First-principles data

| crystal | space group | system | functional | result |
|---|---|---|---|---|
| Fe2Pt3Ni3 | P4mm | +1.5% biaxial strain in the (001) plane, other dimensions held | MACE-MPA-0 (machine-learned potential) | energy relative to the unstrained cell 8.760 meV/atom; mean in-plane stress, positive in tension 6.794 GPa |
| Ba2TiVO6 | P4/mmm | +1% uniaxial strain along [001] | r²SCAN | magnetic moment 0.1 μB/atom |
| CdZnAl4O8 | Cm | +2.25% shear strain between [010] and [100] | GGA-PBEsol | energy relative to the unstrained cell 0.585 meV/atom; shear stress 0.807 GPa |
| GeF2 | No. 19 | +4.5% uniaxial deformation along [001] | rev-vdW-DF2 | electron effective mass 1.16 m_e |